1. α-cristobalite SiO₂(101) surface with a single-silanol density of 4.9 nm⁻², reaction O-H* + Cu(hfac)2 → O-Cu(hfac)* + Hhfac (first ligand exchange), in-plane supercell area 1.63 nm²: ωB97M-V//r²SCAN+rVV10 (remark: r2SCAN+rVV10 missed its lab check on barriers; crowded by its periodic images; the saddle may be that of another motion) energy barrier measured from the adsorbed state 0.81 eV, apparent barrier referenced to separated reactants -0.56 eV, reverse reaction barrier measured from an intermediate 0.10 eV
2. clean (110) facet of GaAs, etch step CHF3(g) → CHF2 (on 1 As) + F (on 1 Ga) (CHF3 breaking its C-F bond), A_cell = 1.35 nm²: HSE06-D3(BJ)//r²SCAN+rVV10 (remark: not checked against measurements) activation energy E_a with respect to the adsorbed reactant state 1.49 eV, ΔE‡ measured from the separated reactants 1.22 eV, ΔE‡_rev 1.78 eV, overall energy barrier (largest rise from any state to a later one) 1.49 eV
3. otherwise H-covered Ge(001) with a (2×1) reconstruction, reaction Si2H6(g) → SiH3* + SiH3* (dissociative adsorption; SiH3 goes to the Ge atom and SiH3 to the Ga atom) at the two atoms of one dimer (bare Ge and bare Ga), in-plane supercell area 2.56 nm²: HSE06-D3(BJ)//r²SCAN+rVV10 (remark: r2SCAN+rVV10 missed its lab check on barriers) energy barrier measured from the adsorbed state 0.62 eV, apparent barrier referenced to separated reactants 0.03 eV, overall energy barrier (largest rise from any state to a later one) 0.62 eV
4. hydroxylated monoclinic HfO₂(1̄11) with 2.3 singly coordinated (terminal) OH, 2.3 bridging OH and 2.3 H₂O per nm², reaction O-H* + ZnEt2 → O-ZnEt* + C2H6 (first ligand exchange), in-plane supercell area 1.31 nm²: r²SCAN+rVV10 (remark: this method missed its lab check on barriers; other bonds change too) energy barrier measured from the adsorbed state 0.60 eV, apparent barrier referenced to separated reactants -0.55 eV, reverse reaction barrier relative to the adsorbed product state 1.14 eV, overall activation energy, largest rise from any state to a later one, with desorption included 0.60 eV
5. (100)-oriented Si₀.₅Ge₀.₅ with a 2×1 surface whose dimer atoms each carry one H, etch step (*Ge)2(*SiH)Ge• + SF4(g) → (*Ge)2(*SiH)GeF + SF3(g) (the dangling bond taking F from SF4), A_cell = 1.22 nm²: HSE06-D3(BJ)//r²SCAN+rVV10 with a ωB97M-V cluster correction (remark: r2SCAN+rVV10 missed its lab check on barriers; one random arrangement of the alloy; semilocal DFT tends to lower or remove radicals' barriers) activation energy E_a with respect to the adsorbed reactant state 0.52 eV, ΔE‡ measured from the separated reactants 0.34 eV, overall activation energy (maximum energy rise from any state to any later state, desorption included) 0.52 eV
6. bare α-Al2O3(1-102), etch step *Al + *OH + HF(g) → *Al-F + H2O(g) (HF turning OH into H2O; once the site has reacted with 1 HF), 1.22 nm² cell: rev-vdW-DF2//r²SCAN+rVV10 (remark: not checked against measurements; a lower path may exist) activation energy E_a with respect to the adsorbed reactant state 1.00 eV, ΔE‡ measured from the separated reactants -0.33 eV, activation energy of the reverse reaction starting from the adsorbed products 0.25 eV
7. Si(100)-(2×1), with one H on each dimer atom, etch step (*Si)2(*SiH)SiH + CF3(g) → (*Si)2(*SiH)Si• + CHF3(g) (CF3• taking H), 1.18 nm² cell: HSE06-D3(BJ)//r²SCAN+rVV10 with a CCSD(T) cluster correction (remark: this method missed its lab check on barriers; semilocal DFT tends to lower or remove radicals' barriers) activation energy E_a with respect to the adsorbed reactant state 0.15 eV, ΔE‡ measured from the separated reactants 0.03 eV, activation energy of the reverse reaction starting from the adsorbed products 1.47 eV, overall activation energy (maximum energy rise from any state to any later state, desorption included) 0.16 eV
8. TiN(111) terminated by a full NH layer at the next N lattice sites, reaction N-TiCl3* + N2H4 → N-TiCl2(NHNH2)* + HCl (co-reactant's ligand exchange; following N-H* + TiCl4 → N-TiCl3* + HCl; the grafted Ti is bonded to one N and two NH of the surface), in-plane supercell area 0.93 nm²: RPBE//r²SCAN+rVV10 (remark: r2SCAN+rVV10 missed its lab check on barriers) energy barrier measured from the adsorbed state 1.43 eV, apparent barrier referenced to separated reactants 1.07 eV, reverse activation barrier, largest minimum-to-saddle rise 0.10 eV, overall activation energy, largest rise from any state to a later one, with desorption included 1.43 eV
9. (0001) surface of β-Si₃N₄ terminated by OH (6.0 nm⁻²) and NH (6.0 nm⁻²), etch step (*N)2(*NH)SiF + HCl(g) → (*N)(*NH)SiClF + *NH (HCl breaking the Si-N back bond (to *N)), A_cell = 1.50 nm²: rev-vdW-DF2//r²SCAN+rVV10 (remark: r2SCAN+rVV10 missed its lab check on barriers; the surface is metastable, as it has a lower form) activation energy E_a with respect to the adsorbed reactant state 1.61 eV, ΔE‡_rev 0.17 eV
10. (111)-oriented germanium in which every top surface atom carries one H atom, etch step (*Ge)SiH2F + HF(g) → *GeH + SiH2F2(g) (HF breaking the last Si-Ge back bond), A_cell = 1.25 nm²: rev-vdW-DF2//r²SCAN+rVV10 (remark: r2SCAN+rVV10 missed its lab check on barriers) activation energy E_a with respect to the adsorbed reactant state 1.26 eV, ΔE‡ measured from the separated reactants 0.99 eV, activation energy of the reverse reaction starting from the adsorbed products 2.14 eV
11. otherwise clean GaN(101̄0) surface, reaction CH3* + H* → CH4(g) (recombinative desorption) at two bonded surface atoms (In-CH3 and N-H), in-plane supercell area 1.32 nm²: rev-vdW-DF2//r²SCAN+rVV10 (remark: r2SCAN+rVV10 missed its lab check on barriers) barrier height 2.56 eV, reverse reaction barrier relative to the adsorbed product state 1.05 eV
12. Pd(111) clean surface, reaction TiCl4 → TiCl3* + Cl* (dissociative adsorption), in-plane supercell area 1.05 nm²: rev-vdW-DF2//r²SCAN+rVV10 (remark: r2SCAN+rVV10 missed its lab check on barriers; its electronic state is in doubt) energy barrier measured from the adsorbed state 0.14 eV, apparent barrier referenced to separated reactants -1.49 eV, backward reaction barrier 0.26 eV, overall energy barrier (largest rise from any state to a later one) 0.14 eV
13. (110) surface of tantalum carrying 0.8 Cl per nm² on the terrace, etch step *TaCl2 + *Cl → TaCl3(g) (the Ta is an adatom, and takes Cl from the terrace), 1.23 nm² slab cell: RPBE//r²SCAN+rVV10 (remark: not checked against measurements; a higher saddle may lie on the way; the saddle may be that of another motion) activation energy barrier 0.70 eV, overall energy barrier, desorption included (largest energy rise from any state to any later state) 3.79 eV
14. ZnF₂(110) with an extra ZnF₂ formula unit, ligand transfer F* + SiCl2(CH3)2 → Cl* + SiFCl(CH3)2, which hands Cl to the added Zn atom (originally bonded to 5 F), 1.65 nm² slab cell: rev-vdW-DF2//r²SCAN+rVV10 (remark: r2SCAN+rVV10 missed its lab check on barriers) energy barrier from the adsorbed state 0.24 eV, energy of the TS referenced to the separated reactants -0.70 eV, activation energy of the reverse reaction, measured from the adsorbed products 0.96 eV
15. (101)-oriented anatase TiO₂ with a clean surface, reaction MoO2Cl2 → MoO2Cl* + Cl* (dissociative adsorption), in-plane supercell area 1.16 nm²: r²SCAN+rVV10 (remark: this method missed its lab check on barriers; a lower path may exist) energy barrier measured from the adsorbed state 0.22 eV, overall energy barrier (largest rise from any state to a later one) 0.22 eV
16. otherwise clean GaP(110), reaction Ga(CH3)2* → GaCH3* + CH3* (decomposition of an adsorbed fragment; the group's CH3 moves to a surface Ga atom that is bonded to its site, and its Ga atom bonds to a surface Ga atom that is bonded to its site) at two bonded surface atoms (Ga-CH3 and P-Ga(CH3)2), A_cell = 1.25 nm²: RPBE//r²SCAN+rVV10 (remark: r2SCAN+rVV10 missed its lab check on barriers) activation energy E_a 0.48 eV, ΔE‡_rev 0.34 eV